Simulation summary

Ag2Se [Cmcm, #63]
functional: r2SCAN
interband ε2 (3 eV): 12
interband ε2 (5 eV): 9.0

CaAc2Si2 [P4/mbm, #127]
functional: r2SCAN
states at Fermi level with spin-orbit coupling: 0.26 per eV per atom

Ca3In2Si3O12 garnet
functional: HSE06
computed band gap: 5.66 eV

Au8SnSb6 [P-1, #2]
functional: r2SCAN
electrons per atom (filled shells, Sb 5s): 1.8
band centre from the Fermi level (filled shells, Sb 5s): -9.48 eV
electrons per atom (filled shells, Sb 5p): 3.4
band centre from the Fermi level (filled shells, Sb 5p): -3.44 eV